Calculations on the etch step (*O)2Si(OH)2 + HF(g) + H2O(g) → (*O)SiF(OH)2 + *OH + H2O(g) (HF breaking the Si-O back bond, with H2O as the proton's relay) on SiO₂(0001) (α-quartz) with a surface hydroxyl density of 9.7 nm⁻² in the form of geminal silanols (surface area of 1.44 nm² per cell) with ωB97M-V//r²SCAN+rVV10 (remark: not checked against measurements; a better way to the gas may need less) yield a desorption energy of the gaseous product of 0.57 eV.